First-principles data

MgSc₂Ni (P4/mmm), V_Sc⁰, 32-atom cell / DFT (r2SCAN) / average nearest-neighbor outward relaxation at the defect site: -0.062 angstrom / maximum host-atom displacement: 1.434 angstrom